Computed values

compound; symmetry; system; method; remark; initial-state La 3d BE shift vs. pristine bulk (one atom, 4.3 Å from defect center) [eV]; initial-state La 3d BE shift vs. pristine bulk (one atom, 5.5 Å from defect center) [eV]; initial-state La 3d BE shift vs. pristine bulk (one atom, 5.6 Å from defect center) [eV]; initial-state La 3d BE shift vs. pristine bulk (one atom, 6.1 Å from defect center) [eV]
hexagonal La2O3; P-3m1; Y on La's site next to interstitial O, charge -2, on the O site with 4 La at 2.37 to 2.45 Å; DFT-r2SCAN; such values missed their lab check, which had only other elements; -0.43; -0.46; -0.28; -0.39